First-principles data

## Ag1 Cs2 F6 Rh1 (space group Fm-3m, cubic)
r2SCAN results
remark: without LO-TO splitting
highest zone-center phonon: 491 cm⁻¹

## Gd3 O1 Zr1 (space group P-4m2, tetragonal)
LDA+U results
magnetic moment: 0.00 μB per atom